First-principles data

Formula & Space group & System & Functional & Shortest Li–O bond length at peak stress among bonds present in the unstrained crystal [Å] & Maximum Li–O bond length at peak stress (bonds as defined in the unstrained crystal) [Å] & Shortest Ta–O bond length at peak stress among bonds present in the unstrained crystal [Å] & Maximum Ta–O bond length at peak stress (bonds as defined in the unstrained crystal) [Å] \\
\hline
TaLiO$_{3}$ & R3c & LiNbO$_{3}$ structure, sheared on the (01$\bar{1}$2) plane in the [01$\bar{1}$$\bar{1}$] direction, all other stresses zero & r2SCAN & 2.04 & 2.49 & 1.92 & 2.08 \\